DFT results

Calculations on CH3CHCH2* on W(110) with rev-vdW-DF2 yield a closest C(ads)–W(surf) contact of 2.18 angstrom, a closest H(ads)–W(surf) contact of 2.01 angstrom, a max. C-H bond length (adsorbate) of 1.17 angstrom and a longest C–C bond in the adsorbed species of 1.53 angstrom.